Simulation summary

Within DFT-r2SCAN, Cs$_{3}$RbAu$_{7}$Sn$_{2}$ in R3m, No. 160 is found to have a density of 8.552 g/cm³, a mean distance to the nearest neighbour of 2.967 Å, a lattice constant a of 6.921 Å, a lattice constant c of 29.49 Å, a mean distance from Cs to its 17 nearest neighbours of 3.952 Å and a mean distance from Rb to its 17 nearest neighbours of 4.005 Å. Mg$_{4}$Zn$_{2}$CdO$_{7}$ in C2/m, No. 12 was studied in DFT-r2SCAN, where its density equals 5.343 g/cm³, its mean distance to the nearest neighbour equals 2.070 Å, its lattice constant a equals 9.693 Å, its lattice constant b equals 4.326 Å, its lattice constant c equals 6.767 Å and its β of the conventional cell equals 97.70 °. Within DFT-PBEsol, Hf$_{4}$Zr$_{3}$Al in P-6m2, No. 187 is found to have a density of 9.984 g/cm³, a mean distance to the nearest neighbour of 3.056 Å, a lattice constant a of 6.244 Å, a lattice constant c of 4.998 Å, a mean distance from Zr to its 12 nearest neighbours of 3.106 Å and a mean distance from Al to its 12 nearest neighbours of 3.087 Å. Within DFT-r2SCAN, Al4 Bi1 La3 O12 in No. 229 is found to have a density of 7.130 g/cm³, a mean distance to the nearest neighbour of 2.045 Å, a lattice constant a of 7.555 Å, a mean distance from La to its 12 nearest neighbours of 2.671 Å and a mean distance from Bi to its 12 nearest neighbours of 2.672 Å. NaAgGeS$_{3}$ in P2$_{1}$, No. 4 was studied in DFT-r2SCAN, where its density equals 3.507 g/cm³, its mean distance to the nearest neighbour equals 2.337 Å, its lattice constant a equals 7.181 Å, its lattice constant b equals 6.243 Å, its lattice constant c equals 7.217 Å and its β of the conventional cell equals 118.7 °. Zn$_{2}$SeS in P-4m2, No. 115 was studied in DFT-PBE, where its density equals 4.596 g/cm³, its mean distance to the nearest neighbour equals 2.400 Å, its mean distance from S to its 4 nearest neighbours equals 2.379 Å and its mean distance from Se to its 4 nearest neighbours equals 2.464 Å. LiFe$_{6}$SiGe$_{3}$ in R3m, No. 160 was studied in DFT-PBEsol, where its density equals 7.310 g/cm³, its mean distance to the nearest neighbour equals 2.408 Å, its lattice constant a equals 4.928 Å, its lattice constant c equals 19.05 Å, its mean distance from Ge to its 6 nearest neighbours equals 2.456 Å and its mean distance from Si to its 6 nearest neighbours equals 2.429 Å. Within DFT-PBE, BaSrTiPbO$_{6}$ in Pmm2, No. 25 is found to have a density of 6.508 g/cm³, a mean distance to the nearest neighbour of 2.119 Å, a lattice constant a of 5.784 Å, a lattice constant b of 5.813 Å, a lattice constant c of 4.371 Å and a mean distance from Ba to its 12 nearest neighbours of 2.981 Å. Within DFT-PBE, Ga$_{6}$PNAs$_{3}$Sb in Cm, No. 8 is found to have a density of 5.141 g/cm³, a mean distance to the nearest neighbour of 2.326 Å, a lattice constant a of 17.13 Å, a lattice constant b of 3.955 Å, a lattice constant c of 7.937 Å and a β of the conventional cell of 103.3 °. Co2NiRuSi8 in I4/mmm was studied in DFT-PBEsol, where its density equals 5.247 g/cm³, its mean distance to the nearest neighbour equals 2.323 Å, its lattice constant a equals 5.370 Å, its lattice constant c equals 11.03 Å, its mean distance from Ni to its 8 nearest neighbours equals 2.349 Å and its mean distance from Ru to its 8 nearest neighbours equals 2.417 Å. In$_{2}$Ga$_{3}$AlAs$_{6}$ in Cm, No. 8 was studied in DFT-PBEsol, where its density equals 5.181 g/cm³, its mean distance to the nearest neighbour equals 2.480 Å, its lattice constant a equals 15.24 Å, its lattice constant b equals 4.089 Å, its lattice constant c equals 9.788 Å and its β of the conventional cell equals 105.8 °. TaNb2V3N6 in P-6 was studied in DFT-PBEsol, where its density equals 8.099 g/cm³, its mean distance to the nearest neighbour equals 1.970 Å, its lattice constant a equals 5.039 Å, its lattice constant c equals 5.628 Å, its mean distance from Ta to its 6 nearest neighbours equals 2.147 Å and its mean distance from Nb to its 6 nearest neighbours equals 2.118 Å.